DD-RSH-CAM with spin-orbit coupling run on Zn3SeS2 [P3m1] finished: computed excess of the least direct gap over the band gap by DD-RSH-CAM = 0.00 eV
DD-RSH-CAM with spin-orbit coupling run on Ga2TeSe2 [I41md] finished: computed excess of the least direct gap over the band gap by DD-RSH-CAM = 0.11 eV
DD-RSH-CAM run on Mg6SiO8 [Fm-3m] finished: computed excess of the least direct gap over the band gap by DD-RSH-CAM = 0.02 eV
DD-RSH-CAM run on AlCa3Na3P4 [P63mc] finished: computed excess of the least direct gap over the band gap by DD-RSH-CAM = 0.00 eV
DD-RSH-CAM with spin-orbit coupling run on ZnCd2Se2S [Cmc21] finished: computed excess of the least direct gap over the band gap by DD-RSH-CAM = 0.00 eV
DD-RSH-CAM with spin-orbit coupling run on CsAuSnS3 [C2/m] finished: computed excess of the least direct gap over the band gap by DD-RSH-CAM = 0.11 eV
DD-RSH-CAM with spin-orbit coupling run on spinel Sc2ZnO4 finished: computed excess of the least direct gap over the band gap by DD-RSH-CAM = 0.00 eV
DD-RSH-CAM with spin-orbit coupling run on HfZnO3 [R-3c] finished: computed excess of the least direct gap over the band gap by DD-RSH-CAM = 0.03 eV
DD-RSH-CAM with spin-orbit coupling run on MgGeAs2 [I-42d] finished: computed excess of the least direct gap over the band gap by DD-RSH-CAM = 0.00 eV
DD-RSH-CAM run on PrIO5 [C2/c] (remark: 4f levels left out) finished: computed excess of the least direct gap over the band gap by DD-RSH-CAM = 0.21 eV
DD-RSH-CAM with spin-orbit coupling run on Al2Cu2Se3S [C2] finished: computed excess of the least direct gap over the band gap by DD-RSH-CAM = 0.00 eV
DD-RSH-CAM with spin-orbit coupling run on BaLi2Te2 [I4/mmm] finished: computed excess of the least direct gap over the band gap by DD-RSH-CAM = 0.00 eV